Computed values

formula & symmetry & method & logarithmic volume derivative of the magnetic moment & B [GPa] \\
\hline
Ba4As2P & I-42d & r2SCAN+rVV10 & 1.21 & 35.5 \\
FeCoRuSi & F-43m & r2SCAN & 0.28 & 241 \\
Ni$_{5}$Ir & C2/m & r2SCAN & 0.68 & 237 \\
Yb$_{2}$MgSe$_{4}$ & Fd-3m & r2SCAN+rVV10 & -0.26 & 55.9 \\
LaHf2Co9 & R-3m & r2SCAN & 1.27 & 141 \\
MgFe6As4 & P-6m2 & r2SCAN & 1.16 & 98.5 \\
Co$_{21}$Sn$_{2}$B$_{6}$ & Fm-3m & r2SCAN & 2.16 & 210 \\
TiTa8W2 & C2/m & r2SCAN & 20.3 & 206 \\